Crystal & Symmetry & Theory & E$_f$ [eV atom⁻¹] \\
\hline
Na2PdPtCuAg & P-1 & PBEsol & -0.10 \\
orthorhombic Tl$_2$VO$_4$(AsO$_4$) & Amm2, No. 38 & r²SCAN+rVV10 & -1.50 \\